We ran HSE06 on MoCrSb4 [Cm] (+2.4% biaxial strain in the (001) plane) and found that its magnetic moment per atom is 0.0 μB per atom. We ran r²SCAN on MoNi3 [R-3m] (on the lattice of MoPd3) (remark: doubtful: two programs disagree under PBEsol) and found that its magnetic moment per atom is 0.5 μB per atom. We ran r²SCAN on GaMnMo4Se8 [F-43m] ((111)-plane biaxial strain: -3%, cell clamped out of plane) and found that its magnetic moment per atom is 0.3 μB per atom. We ran LDA on Al2Rh4FeCd [P4/mmm] and found that its magnetic moment per atom is 0.5 μB per atom. We ran GGA-PBEsol on NiMnGe [P63/mmc] and found that its magnetic moment per atom is 0.9 μB per atom. When NaCl-type neptunium monosulfide is calculated with r²SCAN, the magnetic moment per atom is 2.1 μB per atom. We ran SOGGA on Fe3Pt4Co [I4/mmm] (remark: not the ground state; doubtful: the cells may be in different spin or electronic states, so their differences needn't come from the stated change) and found that its magnetic moment per atom is 1.1 μB per atom. When Pt3Fe4Mn [Pm] (+2% (001) biaxial strain) is calculated with BLYP, the magnetic moment per atom is 0.0 μB per atom. We ran HSE06 on manganese disulfide (MnS2) [R-3m] and found that its magnetic moment per atom is 1.0 μB per atom. When MnZnO2F2 [Cmmm] is calculated with MS-PBEl, the magnetic moment per atom is 0.5 μB per atom. When Ni2Pt3Co2 [I4mm] is calculated with LDA, the magnetic moment per atom is 0.8 μB per atom. When Mn3Pt5 [P2/m] (+1% biaxial strain in the (001) plane) is calculated with GGA-PBEsol, the magnetic moment per atom is 0.0 μB per atom.